DFT results

- baddeleyite-type HfO₂, defect pair of a zirconium dopant on a hafnium site and an oxygen self-interstitial (Zr_Hf–Oᵢ), charge +1, spin 1/2, about C1 symmetry, nucleus: Hf with 8 O at 2.06 to 2.58 Å, 2.58 Å from the atom with the most spin: HSE06 hybrid DFT (remark: this charge is never the stable one; the isotropic part lacks core polarization) ¹⁷⁷Hf isotropic hyperfine parameter a_iso -4.76 MHz, ¹⁷⁷Hf anisotropic hyperfine parameter b (A∥ = a + 2b) -0.19 MHz